Compound; Space group; Theory; Remark; Result
Cd2SSe; P-4m2, no. 115; LAK; without LO-TO splitting; highest phonon wavenumber at q = 0 (without LO–TO splitting) 245 cm-1
AsIn7P6; Cm, no. 8; GFN1-xTB (tight binding); -; Debye temperature derived from elastic moduli 247.3 K